{"formula": "YCrSi", "sg": "P4/nmm", "xc": "SevenNet-l3i5 (machine-learned potential)", "remark": "not the ground state", "wavenumber of the lowest-lying optical phonon at the Brillouin zone centre (negative if imaginary) [cm-1]": 30.64}
{"formula": "CaB2ZrS3O3", "sg": "P1", "xc": "HSE06", "wavenumber of the lowest-lying optical phonon at the Brillouin zone centre (negative if imaginary) [cm-1]": 94.89}
{"formula": "BaLaAg2Zn2", "sg": "P-3m1", "xc": "PET-OMAD-S (machine-learned potential)", "wavenumber of the lowest-lying optical phonon at the Brillouin zone centre (negative if imaginary) [cm-1]": 51.29}
{"formula": "SrTa2O6", "sg": "P-31m", "expt.": "SrTa2O6 (orthorhombic, Pnma): band gap 4.4 eV", "xc": "N12-SX", "theoretical smallest direct gap [eV]": 6.180}
{"formula": "KMg2Cd2As3", "sg": "R-3m", "xc": "SevenNet-l3i5 (machine-learned potential)", "polycrystalline shear modulus in the Voigt-Reuss-Hill approximation [GPa]": 16.95, "Young's modulus E in the Hill approximation [GPa]": 43.44, "C11 [GPa]": 72.66, "C12 [GPa]": 33.53, "C13 [GPa]": 15.86, "C33 [GPa]": 41.65}
{"formula": "Ti3C2Ge MAX phase", "expt.": "resistivity 28 μΩ cm (MAX phase, 300 K, residual resistivity ratio 5.6), resistivity 28.6 μΩ cm (ceramic)", "xc": "r2SCAN", "ρ_ab (phonon-limited, 300 K) [uOhm cm]": 15.31, "phonon-limited resistivity along the c axis at room temperature [uOhm cm]": 21.38, "total EPC strength λ": 0.277, "300 K electron mean free path [nm]": 9.878}
{"formula": "TaWNb2C4", "sg": "P3m1", "xc": "PBEsol", "remark": "without LO-TO splitting", "maximum zone-center phonon frequency (no LO-TO splitting) [cm-1]": 715}
{"formula": "ZrVN", "sg": "P3m1", "xc": "MACE-MPA-0 (machine-learned potential)", "polycrystalline shear modulus in the Voigt-Reuss-Hill approximation [GPa]": 32.71, "Young's modulus E in the Hill approximation [GPa]": 91.03, "C11 [GPa]": 216.3, "C12 [GPa]": 92.39, "C13 [GPa]": 99.94, "C33 [GPa]": 244.4}
{"formula": "Ge3Si2C", "sg": "P3m1", "xc": "PBEsol", "C33 [GPa]": 219.3, "C44 [GPa]": 55.36, "Poisson's ratio (Voigt–Reuss–Hill average)": 0.242, "empirical Vickers hardness estimate [GPa]": 8.676, "longitudinal sound speed in the polycrystalline material [km s⁻¹]": 6.213, "transverse elastic wave velocity in the polycrystal [km s⁻¹]": 3.623}
{"formula": "ZrRuIr6", "sg": "P4/mmm", "xc": "r2SCAN", "ρ_ab (phonon-limited, 300 K) [uOhm cm]": 16.12, "phonon-limited resistivity along the c axis at room temperature [uOhm cm]": 14.93, "total EPC strength λ": 0.419, "300 K electron mean free path [nm]": 5.545}
{"formula": "Pt5AlSi", "sg": "P4/mmm", "xc": "HSE06", "theoretical E_gap [eV]": 0.00}
{"formula": "RbCaSbI6", "sg": "P312", "case": "+1.5% biaxial strain parallel to (0001)", "xc": "LDA", "remark": "doubtful: it relaxed to a cell whose proportions differ from the given one's by over 8%; without LO-TO splitting", "maximum zone-center phonon frequency (no LO-TO splitting) [cm-1]": 191}